First-principles data

formula & system & method & remark & result \\
\hline
bare Ir(111) surface & ordered monolayer of the phosphonic acid C11H26NO3P (R-PO(OH)2 → RPO3H* + ½ H2, R = 11-aminoundecyl), 4.49 molecules per square nanometre, with 2 in the computational cell & r²SCAN+rVV10 on rev-vdW-DF2 geometries & this kind of calculation missed its lab check; such changes were mostly too negative & change in work function on coating -2.54 eV \\
gaseous HfCl3(hmds) & name: (bis(trimethylsilyl)amido)trichlorohafnium & binary-encounter-Bethe (BEB) theory on G0W0 levels//ωB97X-D3(BJ) & not checked against measurements & electron-impact ionization rate coefficient (Maxwellian electrons, kT = 2 eV) 7.9e-16 m³/s; electron-impact ionization rate coefficient (Maxwellian electrons, kT = 3 eV) 7.5e-15 m³/s; electron-impact ionization rate coefficient (Maxwellian electrons, kT = 5 eV) 5.4e-14 m³/s; electron-impact ionization rate coefficient (Maxwellian electrons, kT = 10 eV) 2.9e-13 m³/s \\
wurtzite AlN & V$_{Al}$–S$_{N}$ pair, charge +1, spin 3/2, about Cs symmetry, nucleus: Al with 4 N at 1.88 to 1.89 Å, 1.88 Å from the atom with the most spin, mean of 2 alike, the higher in isotropic coupling's size of 2 such & HSE06 & the ground state is unsure; the isotropic part lacks core polarization & isotropic ²⁷Al hyperfine coupling a -9.76 MHz; axial ²⁷Al hyperfine coupling b (A∥ = a + 2b) 0.33 MHz \\
F-terminated bixbyite In$_2$O$_3$(111) (3.4 F nm⁻²) & ligand transfer F* + SiBr4 → Br* + SiFBr3, which hands Br to a top In atom (originally bonded to 3 O and 3 F), lateral cell area of 1.78 nm² & ωB97M-V//r²SCAN+rVV10 & r2SCAN+rVV10 missed its lab check on barriers; a higher saddle may lie on the way; a lower path may exist; the barrier may be largely the molecule's release from another site & transition-state energy (relative to the separated reactants) 0.11 eV; reverse barrier (from the adsorbed products) 1.87 eV \\